Simulation summary

Compound, Symmetry, Theory, Result
Zn2HfSi, P4/mmm, r²SCAN, calculated band gap 0.00 eV
ScPd6Zn5, Cmmm, r²SCAN, permittivity at 633 nm (ε1) -3.7; permittivity at 633 nm (ε2) 16
Ba2AgIn, P21/m, r²SCAN, absorption of a small sphere in water (400 to 700 nm) 29 μm²/μm³; absorption of a small sphere in water (700 to 1350 nm) 7.4 μm²/μm³
OsVTa6, I4/mmm, r²SCAN, interband ε2 (0.5 eV) 75; interband ε2 (0.75 eV) 52; interband ε2 (1 eV) 29; interband ε2 (1.25 eV) 28; interband ε2 (1.5 eV) 26; interband ε2 (2 eV) 20